Compound  Symmetry  System  Theory  Basal-plane ρλ [10⁻¹⁶ Ω m²]  c-axis resistivity scaling figure of merit (ρ_0λ) [10⁻¹⁶ Ω m²]
rhombohedral Ba2NiCu  No. 160  in the Ba2PtCu lattice  DFT (PBEsol)  17.28  20.88